First-principles data

| Formula | Symmetry | System | Functional | Remark | Result | experimental value |
|---|---|---|---|---|---|---|
| cubic Fe4TaZn | F-43m | - | GGA-PBEsol | - | c44 115.1 GPa; highest spin moment of any atom 1.562 Bohr magnetons; Poisson's ratio (Hill) 0.294; longitudinal wave speed cL in a polycrystal 5.776 km/s; speed of sound (shear waves, polycrystal) 3.118 km/s; Debye temperature from elastic wave velocities 451.6 K | - |
| trigonal As2CaLaPd2 | P-3m1 | - | PET-OMat-S (machine-learned potential) | - | c44 26.60 GPa; Poisson's ratio (Hill) 0.340; longitudinal wave speed cL in a polycrystal 4.063 km/s; speed of sound (shear waves, polycrystal) 2.001 km/s; Debye temperature from elastic wave velocities 237.7 K | - |
| tetragonal Co2CuNi | P4mm | - | EAM (force field) | - | c44 102.2 GPa; Poisson's ratio (Hill) 0.314; longitudinal wave speed cL in a polycrystal 5.310 km/s; speed of sound (shear waves, polycrystal) 2.764 km/s; Debye temperature from elastic wave velocities 411.0 K | - |
| trigonal P2YbZn2 | P-3m1 | - | MACE-MPA-0 (machine-learned potential) | - | c44 38.28 GPa; Poisson's ratio (Hill) 0.268; longitudinal wave speed cL in a polycrystal 4.606 km/s; speed of sound (shear waves, polycrystal) 2.592 km/s; Debye temperature from elastic wave velocities 322.0 K | - |
| rhombohedral Mo5Ta2 | R-3m | - | PET-OMat-S (machine-learned potential) | - | c44 113.2 GPa; Poisson's ratio (Hill) 0.320; longitudinal wave speed cL in a polycrystal 5.488 km/s; speed of sound (shear waves, polycrystal) 2.824 km/s; Debye temperature from elastic wave velocities 370.6 K | - |
| tetragonal Pd5ZnZr | P4/mmm | - | HSE | - | c44 74.23 GPa; Poisson's ratio (Hill) 0.332; longitudinal wave speed cL in a polycrystal 4.652 km/s; speed of sound (shear waves, polycrystal) 2.334 km/s; Debye temperature from elastic wave velocities 308.0 K | - |
| tetragonal CoFe14Mn | I4/mmm | - | MACE-MPA-0 (machine-learned potential) | - | c44 124.3 GPa; Poisson's ratio (Hill) 0.284; longitudinal wave speed cL in a polycrystal 6.221 km/s; speed of sound (shear waves, polycrystal) 3.417 km/s; Debye temperature from elastic wave velocities 498.4 K | - |
| trigonal Co2Fe3Mn | P-3m1 | - | MACE-MPA-0 (machine-learned potential) | - | c44 74.13 GPa; Poisson's ratio (Hill) 0.281; longitudinal wave speed cL in a polycrystal 5.863 km/s; speed of sound (shear waves, polycrystal) 3.237 km/s; Debye temperature from elastic wave velocities 475.7 K | - |
| tetragonal PdSrTe | I4_1md | - | PET-OMat-S (machine-learned potential) | - | c44 13.26 GPa; Poisson's ratio (Hill) 0.341; longitudinal wave speed cL in a polycrystal 3.389 km/s; speed of sound (shear waves, polycrystal) 1.663 km/s; Debye temperature from elastic wave velocities 183.8 K | - |
| Zr2VMnGe2 | P-4m2 | - | MACE-MPA-0 (machine-learned potential) | - | c44 66.54 GPa; Poisson's ratio (Hill) 0.285 | - |
| Cs2TeCl2Br4 | I4/mmm | - | PET-OMat-S+D3(BJ) (machine-learned potential) | - | c44 8.30 GPa; Poisson's ratio (Hill) 0.260; longitudinal wave speed cL in a polycrystal 2.305 km/s; speed of sound (shear waves, polycrystal) 1.314 km/s; Debye temperature from elastic wave velocities 132.3 K | - |
| CaSiBr6 | R-3 | - | PET-MAD-S 1.6 (machine-learned potential) | - | c44 20.15 GPa; Poisson's ratio (Hill) 0.252; longitudinal wave speed cL in a polycrystal 3.354 km/s; speed of sound (shear waves, polycrystal) 1.932 km/s; Debye temperature from elastic wave velocities 208.6 K | - |
| tetragonal CrPd6Ru | P4/mmm | - | PET-OMat-S (machine-learned potential) | - | c44 88.52 GPa; Poisson's ratio (Hill) 0.283; longitudinal wave speed cL in a polycrystal 4.420 km/s; speed of sound (shear waves, polycrystal) 2.432 km/s; Debye temperature from elastic wave velocities 328.4 K | - |
| tetragonal CuNi3Pt4 | I4/mmm | - | MACE-MPA-0 (machine-learned potential) | - | c44 106.8 GPa; Poisson's ratio (Hill) 0.333; longitudinal wave speed cL in a polycrystal 4.459 km/s; speed of sound (shear waves, polycrystal) 2.233 km/s; Debye temperature from elastic wave velocities 313.4 K | - |
| Ni8Ga | I4/mmm | - | PET-OMat-S (machine-learned potential) | - | c44 114.5 GPa; Poisson's ratio (Hill) 0.318; longitudinal wave speed cL in a polycrystal 5.789 km/s; speed of sound (shear waves, polycrystal) 2.989 km/s; Debye temperature from elastic wave velocities 447.5 K | - |
| cubic CdPtSn | F-43m | constrained to the MgPtSn lattice | HSE | - | c44 29.04 GPa; Poisson's ratio (Hill) 0.401; longitudinal wave speed cL in a polycrystal 3.853 km/s; speed of sound (shear waves, polycrystal) 1.569 km/s; Debye temperature from elastic wave velocities 192.4 K | - |
| cubic IrLiSiTi | F-43m | - | GGA-PBEsol | - | c44 142.6 GPa; Poisson's ratio (Hill) 0.270; longitudinal wave speed cL in a polycrystal 6.031 km/s; speed of sound (shear waves, polycrystal) 3.385 km/s; Debye temperature from elastic wave velocities 476.6 K | - |
| Hg2Zn4SeTe5 | P3m1 | - | Stillinger-Weber (force field) | - | c44 18.07 GPa; Poisson's ratio (Hill) 0.337; longitudinal wave speed cL in a polycrystal 3.362 km/s; speed of sound (shear waves, polycrystal) 1.667 km/s; Debye temperature from elastic wave velocities 181.3 K | - |
| hexagonal BaGe5 | P6/mmm | - | MACE-MPA-0 (machine-learned potential) | - | c44 28.07 GPa; Poisson's ratio (Hill) 0.309; longitudinal wave speed cL in a polycrystal 3.549 km/s; speed of sound (shear waves, polycrystal) 1.864 km/s; Debye temperature from elastic wave velocities 217.3 K | BaGe5 (clathrate-related, Pmna): Debye temperature = 233 K (calorimetric, heat capacity) |
| tetragonal Co3V2Zr | P4/mmm | - | GGA-PBEsol | - | c44 66.70 GPa; Poisson's ratio (Hill) 0.383 | - |
| tetragonal Mo4Ru3 | I4/mmm | - | MACE-MPA-0 (machine-learned potential) | doubtful: it relaxed to a cell whose proportions differ from the given one's by over 8% | c44 55.37 GPa; Poisson's ratio (Hill) 0.439; longitudinal wave speed cL in a polycrystal 5.345 km/s; speed of sound (shear waves, polycrystal) 1.767 km/s; Debye temperature from elastic wave velocities 243.0 K | - |
| tetragonal Cs3FO4Se | I4/mcm | - | SevenNet-0 (machine-learned potential) | - | c44 12.20 GPa; Poisson's ratio (Hill) 0.291; longitudinal wave speed cL in a polycrystal 2.749 km/s; speed of sound (shear waves, polycrystal) 1.492 km/s; Debye temperature from elastic wave velocities 172.6 K | - |
| rhombohedral CoFePd5 | R3m | - | PET-OMat-S (machine-learned potential) | - | c44 53.76 GPa; Poisson's ratio (Hill) 0.328; longitudinal wave speed cL in a polycrystal 4.713 km/s; speed of sound (shear waves, polycrystal) 2.386 km/s; Debye temperature from elastic wave velocities 327.5 K | - |
| tetragonal CoFe6Pt2Ru | P4mm | - | SevenNet-0 (machine-learned potential) | - | c44 89.18 GPa; Poisson's ratio (Hill) 0.369; longitudinal wave speed cL in a polycrystal 4.678 km/s; speed of sound (shear waves, polycrystal) 2.134 km/s; Debye temperature from elastic wave velocities 306.0 K | - |